DFT results

formula; system; method; remark; shortest P-Co distance [Å]; shortest P-Si distance [Å]; Bader charge of the P solute [e]; expansion normal to the boundary, relative to the clean one [Å]
Σ3 (112)[1-10] symmetric tilt grain boundary in fluorite CoSi2 with P at the Si site; 0.96 solute atoms per nm²; r2SCAN meta-GGA; the solute's site lies off the boundary plane; 2.15; 2.56; -0.48; -0.01